Computed values

* orthorhombic antimony(III) selenide [Pnma, no. 62], tellurium substituting for selenium (Te_Se), at the 4c position, 3 × Sb at ⟨d⟩ = 2.87 Å: DD-RSH-CAM nearest-neighbor Te-Se distance (charge state +2) 2.57 angstrom, off-center displacement of Te (charge state +2) 0.76 angstrom, nearest-neighbor Te-Sb distance (charge state 0) 2.86 angstrom, off-center displacement of Te (charge state 0) 0.12 angstrom